Calculations on NaRhTe2 (R-3m) with DFT (r2SCAN) yield an E_form of -0.67 eV atom⁻¹. With WC, we obtain for LuZnGa2 (P4/mmm) an E_form of -0.47 eV atom⁻¹. With DFT (LDA), we obtain for Pt2CuAl (Fm-3m) an E_form of -0.67 eV atom⁻¹. Calculations on Sc3Sb2S (Immm) with SOGGA11 yield an E_form of -1.37 eV atom⁻¹.